Computed values

1. bare Co(0001), ordered monolayer of the carboxylic acid C7H5F9O2 (R-COOH → RCOO* + ½ H2, R = 1H,1H,2H,2H-perfluorohexyl): optB88-vdW on rev-vdW-DF2 geometries (remark: this kind of calculation missed its lab check) packing density with the lowest energy per molecule (out of 2.72, 3.17 and 3.81) 3.17 molecules/nm²
2. bare tetragonal SrTiO3(001), SrO-ended, ordered monolayer of the thiol C8H18S (R-SH → RS* + H*, R = octyl, H* on a surface anion): BEEF-vdW on rev-vdW-DF2 geometries (remark: this kind of calculation missed its lab check; at one density or more, protons moved, so the layer isn't quite the equation's product) packing density with the lowest energy per molecule (out of 3.3 and 4.95) 3.30 molecules/nm²
3. uncoated GaN(101̄0) substrate, ordered monolayer of the alcohol C18H38O (R-OH → RO* + H*, R = octadecyl, H* on a surface anion): rev-vdW-DF2 (remark: this kind of calculation missed its lab check) packing density with the lowest energy per molecule (out of 2.43, 3.04 and 4.06) 4.06 molecules/nm²
4. bare wurtzite ZnO(10-10), ordered monolayer of the sulfonic acid C18H38O3S (R-SO3H → RSO3* + H*, R = octadecyl, H* on a surface anion): rev-vdW-DF2 (remark: this kind of calculation missed its lab check) packing density with the lowest energy per molecule (out of 2.39, 2.98 and 3.98) 2.98 molecules/nm²